Formula, Space group, System, Functional, Mean NN distance [angstrom], Height difference between the highest and lowest nuclei in the film [angstrom], Separation of the closest pair of atoms [angstrom]
HfRuCoAl (110), F4̄3m, 8.6 Å film, r2SCAN, 2.570, 6.576, 2.488